According to DFT-r2SCAN, CsRbCaCl$_4$ (No. 107) has a mean electron mass of 0.45 electron masses.